DFT results

HSE06 ΔSCF on r2SCAN+rVV10 geometries gives a surface Mg atom (bonded to 5 O, and to F of the adsorbate; 1.1 Å below the adsorbate-free surface's top heavy atom; Mg-O 2.01 to 2.12 Å, Mg-adsorbate F 1.98 Å; one of 2 alike) beside reacted WF6 (split into F5OW (with O from the slab, with no bond to the surface) and F (on Mg)) on hydroxylated MgO(111), with 13.1 bridging OH per nm² (coverage 1.09 per nm²) (remark: its lab check passed, but had no case like this; other products may be lower) a core-level Mg 2p3/2 binding-energy shift (relative to the substrate's own line) of 0.07 eV.